α-cristobalite SiO2(101) with 4.9 single silanols per nm², band of the wag of OH2 bonded to La (mixed with the rock of OH2 bonded to La; one mode per cell) at the reacting site before the step La-O-H* + HfCl4 → La-O-HfCl3* + HCl (earlier: LaCp3 binds at O-H and loses Cp as CpH, then H2O replaces the grafted group's Cp with OH, releasing CpH (twice)), 1.6 nm² cell
functional: r²SCAN+rVV10
remark: such values missed their lab check in r2SCAN+rVV10; other bonds also changed, which the equation doesn't show; less sure, as it couples to atoms that were held
vibrational frequency in the harmonic approximation: 611 cm⁻¹
harmonic vibrational frequency upon H-to-D isotopic substitution: 447 cm⁻¹